Computed values

At the HSE06 level, a Si atom (bonded to 4 O at 1.61 to 1.63 Å; 4.9 Å from the defect's centre; 5.0 Å into the amorphous SiO2 from the interface) at a Si dangling bond (backed by three O) (charge 0; spin moment 1 μB; 4.3 Å into the amorphous SiO2 from the interface) in a stack of Si(110)–SiO2 interface (remark: one small model of the interface) shows an intrinsic-atomic-orbital (IAO) charge of Si (ground state) of 1.84 e.
At the LDA level, the nonpolar orthorhombic Pbcn polymorph of HfO2 in which Al occupies 3.12% of the metal positions and F occupies 1.56% of the anion positions (zero stress, one Hf31AlO63F special quasirandom structure (SQS)) (remark: not checked against measurements) shows a calculated band gap (counting any defect levels) of 4.72 eV.